DFT results

orthorhombic AlGaAsP (#25), (010) in-plane biaxial strain of +1.2%; r2SCAN meta-GGA (remark: doubtful); CBM effective mass 0.36 m_0
tetragonal CaPbTi2O6 (#123); DFT (PBE) (remark: doubtful); CBM effective mass 0.63 m_0
rhombohedral CdZnTe2 (#160), shear strain of +3.38% between the [1-100] and [11-20] directions; revPBE+D3(BJ); CBM effective mass 0.08 m_0
monoclinic InCu7O4 (#12); DFT (PBE); CBM effective mass 0.25 m_0
8H-zinc monosulfide; PBE+U; CBM effective mass 0.19 m_0 [experiment: ZnS (phase not stated): electron mass = 0.28 m_e (300 K)]
orthorhombic TiSnO4 (#30), uniaxial [010] strain of -2.4%, laterally clamped; DFT (PBEsol); CBM effective mass 1.05 m_0
rhombohedral In4AlN5 (#166); optB88-vdW; CBM effective mass 0.13 m_0
trigonal In4SeS3 (#156); optB88-vdW; CBM effective mass 0.11 m_0
W2S3Se, sheet, strained +2% along both in-plane axes; PW91; CBM effective mass 0.30 m_0
orthorhombic RbLiTa2O6 (#38), (001) in-plane biaxial strain of -2%; revPBE; CBM effective mass 0.54 m_0
tetragonal Ba2ZrSnO6 (#123); LAK; CBM effective mass 0.40 m_0
trigonal ScLuO3 (#156); DFT (PBE); CBM effective mass 1.02 m_0
trigonal Pb4SSe2Te (#156); DFT (PBE); CBM effective mass 0.57 m_0
monoclinic Y2Sc2AlN5 (#8); DFT (PBEsol); CBM effective mass 0.26 m_0
In3AlP3As (P3m1), -0.75% uniaxial strain along [0001]; r2SCAN meta-GGA; CBM effective mass 0.11 m_0
rhombohedral KYS2 (#166); rSCAN; CBM effective mass 0.57 m_0